Computed values

Q: What does PBE+D2 give for Mg4N (Pm-3m)?
A: The minimum optical phonon frequency ω_min at the Γ point (imaginary modes negative) is 228.8 cm-1.

Q: What does DFT-r2SCAN give for CuAu-ordered GaInP2 (at 1.5 GPa)?
A: The minimum optical phonon frequency ω_min at the Γ point (imaginary modes negative) is 83.92 cm-1.

Q: What does DFT-PBE give for LiBeAs (P4/nmm)?
A: The minimum optical phonon frequency ω_min at the Γ point (imaginary modes negative) is 109.3 cm-1, the average ε∞ is 9.292 and the n∞ (orientational average) is 3.048.

Q: What does PET-OMat-S (machine-learned potential) give for Ge3Si7 (R3m)?
A: The minimum optical phonon frequency ω_min at the Γ point (imaginary modes negative) is 62.38 cm-1.

Task: estimate the PET-OMat-S (machine-learned potential) result for FeCr3C4 (Pmmm).
Answer: minimum optical phonon frequency ω_min at the Γ point (imaginary modes negative) 109.0 cm-1

Q: What does PBE+D3(BJ) give for 2H-WSe2 (P63/mmc) (+2% biaxial strain in the (0001) plane)?
A: The minimum optical phonon frequency ω_min at the Γ point (imaginary modes negative) is 24.68 cm-1 and the average ε∞ is 13.28.

Q: What does PET-MAD-S 1.6 (machine-learned potential) give for Mg2Pb2As3P (R3m)?
A: The minimum optical phonon frequency ω_min at the Γ point (imaginary modes negative) is 26.70 cm-1.

Q: What does DFT (LDA) give for InTe (indium monotelluride) (C2/m) (on the lattice of InSe)?
A: The minimum optical phonon frequency ω_min at the Γ point (imaginary modes negative) is 31.62 cm-1.

Q: What does DFT (LDA) give for D019 yttrium trialuminide (-1.2% biaxial strain in the (0001) plane)?
A: The minimum optical phonon frequency ω_min at the Γ point (imaginary modes negative) is 136.1 cm-1.

Task: estimate the DFT (LDA) result for MgCdPI (P3m1).
Answer: minimum optical phonon frequency ω_min at the Γ point (imaginary modes negative) 30.49 cm-1

Task: estimate the DFT-PBEsol result for GeSi5 (Imm2).
Answer: minimum optical phonon frequency ω_min at the Γ point (imaginary modes negative) 112.0 cm-1

Task: estimate the DFT-PBE result for L10 PtZn (P4/mmm).
Answer: minimum optical phonon frequency ω_min at the Γ point (imaginary modes negative) 149.4 cm-1

Q: What does DFT-PBEsol give for SnO2 (stannic oxide) (P3_221)?
A: The minimum optical phonon frequency ω_min at the Γ point (imaginary modes negative) is 95.62 cm-1.

Task: estimate the DFT-PBEsol result for an atomically thin sheet of SnCdSSe (+0.8% biaxial strain in its plane).
Answer: minimum optical phonon frequency ω_min at the Γ point (imaginary modes negative) 61.62 cm-1

Task: estimate the PET-OMat-S (machine-learned potential) result for Zr2C (dizirconium carbide) (R-3m).
Answer: minimum optical phonon frequency ω_min at the Γ point (imaginary modes negative) 168.6 cm-1

Q: What does DFT (LDA) give for half-Heusler HfNiSn (F-43m)?
A: The minimum optical phonon frequency ω_min at the Γ point (imaginary modes negative) is 177.3 cm-1.

Task: estimate the DFT-PBE result for TaNb3P4 (Pmm2).
Answer: minimum optical phonon frequency ω_min at the Γ point (imaginary modes negative) 77.67 cm-1

Q: What does MACE-MPA-0 (machine-learned potential) give for La2BiAlO6 (Fm-3m)?
A: The minimum optical phonon frequency ω_min at the Γ point (imaginary modes negative) is -264.5 cm-1.

Q: What does SevenNet-0 (machine-learned potential) give for CdCu3S4 (P3m1)?
A: The minimum optical phonon frequency ω_min at the Γ point (imaginary modes negative) is 18.36 cm-1.

Q: What does PET-OMat-S (machine-learned potential) give for ThNi5 (P6/mmm)?
A: The minimum optical phonon frequency ω_min at the Γ point (imaginary modes negative) is 65.45 cm-1.

Task: estimate the PET-OMat-S (machine-learned potential) result for La2FeCoSi2 (P-4m2).
Answer: minimum optical phonon frequency ω_min at the Γ point (imaginary modes negative) 97.06 cm-1

Task: estimate the DFT-PBE result for Al4PAs3 (I-42m).
Answer: minimum optical phonon frequency ω_min at the Γ point (imaginary modes negative) 104.6 cm-1

Task: estimate the SevenNet-l3i5 (machine-learned potential) result for InGaS3 (C2/m).
Answer: minimum optical phonon frequency ω_min at the Γ point (imaginary modes negative) -57.09 cm-1

Q: What does DFT-PBE give for a sheet of SnS2?
A: The minimum optical phonon frequency ω_min at the Γ point (imaginary modes negative) is 186.8 cm-1.